r2SCAN gives a C dangling bond (backed by three Si) with added F near the interface of SiO2 on the polar faces of 4H-SiC (model 3) (0.9 Å into the 4H-SiC from interface 2, the C face, (000-1), of 4H-SiC against SiO2) (remark: one site in one model; the site was built around H, so may be tight; a lower structure may be missing; not checked against measurements) an energy of the passivation reaction with atoms taken from or returned to F2 molecules, for a Fermi level in the middle of the 4H-SiC band gap (negative when exothermic) of -2.80 eV and a passivation energy using HF, liberating 1/2 H2, negative when exothermic, with E_F at gap centre of 4H-SiC of 0.02 eV.